Calculated properties

* a 6-atom Ta cluster on Si(111), with one CH3 on each top Si atom, lowest form found, unreacted with the surface: r²SCAN+rVV10 (remark: this method missed its lab check) energy per atom relative to the bulk metal 3.40 eV, binding energy per atom against free atoms (positive if bound) 4.90 eV
* Pt_6 adsorbed on O-for-N substituted TiN(111) (the next N layer fully replaced by O), lowest total energy among the structures sampled, no cluster-surface reaction: RPBE (remark: the same calculation in r2SCAN+rVV10 missed its lab check; a larger cell may hold a lower, longer shape; rests on an intact structure that is metastable against reacting with the surface; an idealized termination) energy per atom relative to the bulk metal 1.69 eV, binding energy per atom against free atoms (positive if bound) 3.14 eV, energy to split into adsorbed clusters of 4 and 2 atoms 3.83 eV, energy to split into adsorbed clusters of 3 and 3 atoms 3.28 eV
* Rh_4 on the (101) surface of α-cristobalite SiO2 bearing 4.9 F atoms per nm², lowest total energy among the structures sampled, no cluster-surface reaction: DFT-PBEsol (remark: the same calculation in r2SCAN+rVV10 missed its lab check; rests on an intact structure that is metastable against reacting with the surface; a cluster changed between flat and heaped in this method; the flat form isn't level) energy per atom relative to the bulk metal 3.25 eV, binding energy per atom against free atoms (positive if bound) 3.43 eV, energy to split into adsorbed clusters of 2 and 2 atoms 5.54 eV